Simulation summary

r2SCAN+rVV10 gives the reaction Nb-O + NH3 → Nb-NH2 + H-O of one molecule with one Nb-O bond in amorphous Nb2O5 (at one 2 Å bond picked as typical, with the attacked Nb bonded to 6 O, and the leaving O to 2 Nb at an angle of 148° to the bond, with the molecule beside it, before it reacts) (remark: a learned potential made the glass; other bonds change too) a q_Bader(attacked Nb) of 2.88 e, a Bader charge of the leaving oxygen of -1.09 e, a Bader charge of the molecule-derived N of -1.31 e and a q_Bader(transferred H) of 0.47 e.